Calculated properties

| compound | symmetry | method | remark | result |
|---|---|---|---|---|
| triclinic Fe3Ga4Si(10-1) surface | P-1 | RPBE | - | ΔE_O (RPBE) -0.58 eV; ΔE_N (RPBE) 0.03 eV; DFT-RPBE ΔΔE_ads(N − O) 0.611 eV |
| monoclinic Au5Al | C2/m | r²SCAN | - | E_form -0.14 eV per atom |
| rhombohedral Mo3Se4(2-1-13) surface | R-3 | r²SCAN | - | work function Φ 5.37 eV |
| triclinic Ho2CuGe4O12 | P-1 | r²SCAN+rVV10 | 4f moments left out; the magnetic order is undecided | total magnetic moment per atom 0.05 μB per atom |